Simulation summary

1. NBr⁺ + H + 2e⁻ channel in electron ionization of gaseous NHBr: r2SCAN-D4//ωB97X-D3(BJ) (remark: not checked against measurements) thermodynamic threshold energy at 0 K 13.92 eV
2. the gas-phase dissociative ionization e⁻ + Mo(C2H4)(CO)5 → Mo(C2H4)(CO)4⁺ + CO + 2 e⁻: PBE0-D3(BJ)//ωB97X-D3(BJ) (remark: not checked against measurements) thermodynamic threshold energy at 0 K 9.30 eV
3. the gas-phase dissociative electron attachment e⁻ + C2H4 → C2H3 + H⁻, parent molecule: ethylene: CCSD(T)//ωB97X-D3(BJ) (remark: not checked against measurements) thermodynamic threshold energy at 0 K 3.98 eV
4. the gas-phase dissociative electron attachment e⁻ + GeH2Me → GeHMe⁻ + H: PBE0-D3(BJ)//ωB97X-D3(BJ) (remark: not checked against measurements) thermodynamic threshold energy at 0 K 1.56 eV
5. gas-phase dissociative electron attachment e⁻ + Ru(cod)(CO)2 → Ru(cod)(CO)⁻ + CO, cod: 1,5-cyclooctadiene: B2GP-PLYP-D3(BJ)//ωB97X-D3(BJ) (remark: not checked against measurements) thermodynamic threshold energy at 0 K 0.99 eV
6. the gas-phase dissociative electron attachment e⁻ + GeHMe3 → GeMe3 + H⁻: PBE0-D3(BJ)//ωB97X-D3(BJ) (remark: not checked against measurements) thermodynamic threshold energy at 0 K 2.91 eV
7. dissociative electron capture by gaseous SeHI to give SeI⁻ and atomic hydrogen: ωB97M-V//ωB97X-D3(BJ) (remark: not checked against measurements) thermodynamic threshold energy at 0 K 0.49 eV
8. dissociative (e,2e) reaction of gas-phase ClF₃ leading to neutral ClF₂ and the F⁺ ion: r2SCAN-D4//ωB97X-D3(BJ) (remark: not checked against measurements) thermodynamic threshold energy at 0 K 19.48 eV